Simulation summary

Crystal & Symmetry & Theory & Theoretical lowest direct band-gap energy E$_{dir}$ [eV] \\
\hline
2H delafossite AgAlO$_{2}$ & - & HSE06 & 4.141 \\
Rb3VO4 & P-43m & vdW-DF & 2.170 \\